Simulation summary

Crystal, System, Method, Remark, ⁶⁷Zn quadrupole coupling C_Q (eQV_zz/h) [MHz]
low-density non-crystalline InGaZnO4 (mass density 5.53 g/cm³), "Zn atom (bonded to 4 O at 1.87 to 2.12 Å), pristine, quenched model 5", LAK on r²SCAN geometries, such values missed their lab check; a learned potential made the glass, -24.2